Task: estimate the r²SCAN result for MgCd3Te4 (space group Amm2).
Answer: Frohlich coupling (hole) 0.82 and Frohlich coupling (electron) 0.38

Task: estimate the r²SCAN result for MoAl12 (space group Im-3) (T/K = 300).
Answer: frequency below which heat is carried (50%) 92 cm-1 and frequency below which heat is carried (90%) 252 cm-1

Q: What does HSE06 give for Sr2PtIrO6 (space group C2/m)?
A: The electronic permittivity is 9.71, the refractive index is 3.12, the birefringence is 1.126, the reflectance below the gap is 0.264 and the electronic polarisability is 24.1 Å³ per formula unit.

Task: estimate the r²SCAN+U and HSE06 result for MgCoFe4O8 (space group R3m).
Answer: static dielectric constant 14

Task: estimate the r²SCAN result for aluminum vanadate (AlVO4) (space group Cmcm).
Answer: electronic permittivity 3.85, ionic permittivity 5.28, refractive index 1.96, birefringence 0.088, reflectance below the gap 0.106 and electronic polarisability 7.51 Å³ per formula unit

Q: What does r²SCAN give for Y2ScN3 (space group P-3m1)?
A: The strongest infrared line is 222 cm-1, the strongest infrared line's intensity is 8726 km/mol, the total infrared intensity is 13685 km/mol and the highest polar longitudinal frequency is 604 cm-1.

Q: What does r²SCAN give for NaEuCu2F8 (space group I422)?
A: The magnetisation is 0.62 T.

Q: What does r²SCAN+rVV10 give for BaCaSnSb2 (space group Cmc21) (at 300 K)?
A: The frequency below which heat is carried (50%) is 25 cm-1 and the frequency below which heat is carried (90%) is 73 cm-1.